First-principles data

BaSrFe4O8 (P-31m); r2SCANh; formation energy per atom: -2.27 eV atom⁻¹
orthorhombic Tl2Cu2SnTe4 (Fmm2), (110) face; r2SCAN; ionisation energy: 5.07 eV
rhombohedral CsBaBr3 (R3c), (05-54) face; r2SCAN+rVV10; surface energy per unit area: 0.29 J m⁻²
antifluorite Mg2Si; perturbation theory (r2SCAN); AMSET input high-frequency relative permittivity: 12.7
orthorhombic Ca2CeO4 (Pbam), (010) face; r2SCAN; ionisation energy: 4.76 eV
tetragonal LaSnO (P4/nmm); r2SCAN; hyperbolic window width ΔE: 0.54 eV; chroma √(a*² + b*²): 8; lightness L*: 73; a* (CIE 1976 L*a*b*): 2; color coordinate b*: -8; minimum plasma energy over polarizations: 1.21 eV
monoclinic Hf5NbC6 (C2/m); phonons alone in r2SCAN, at 300 K; mean free path of conduction electrons at 300 K with the r2SCAN meta-GGA: 11.6 nm
orthorhombic RuNbO4 (Cmmm); r2SCAN (remark: the magnetic order is undecided); maximum atomic magnetic moment μ_max: 0.74 μ_B; magnetisation μ_0M: 0.21 T; modulus of the electron spin polarization P(E_F): 68 %; energetic preference for ferromagnetism over the lowest-lying alternative ordering: 3 meV per magnetic atom
trigonal SrBi2O6 (P-31m); HSE06 with spin-orbit coupling where it matters, at 300 K; electron density-of-states effective mass (HSE06): 0.42 m_0
Hf3ZrN4 (R-3m), (01-15) surface; r2SCAN; surface energy per unit area: 1.91 J m⁻²
Zn2SiSe4 (I-42m); r2SCAN+rVV10; shear modulus G: 25 GPa; Young's modulus: 64 GPa
AuCu3-type ScIn3, (111) face; r2SCAN; surface energy per unit area: 0.58 J m⁻²
tetragonal W5Si3, (110) face; r2SCAN; surface energy per unit area: 2.35 J m⁻²
cubic Sr4GeP4 (P-43n); r2SCAN+rVV10; maximum directional lattice thermal conductivity at 300 K from the Boltzmann transport equation with r2SCAN: 3.41 W m-1 K-1
tetragonal Zr8ON4 (P-4m2); r2SCAN; formation energy per atom: -1.66 eV atom⁻¹
tetragonal Ga2SnTe (I-42d); r2SCAN+rVV10; density: 5.42 g cm⁻³; energy above the convex hull of competing phases: 41 meV atom⁻¹; cohesive energy per atom: 3.15 eV atom⁻¹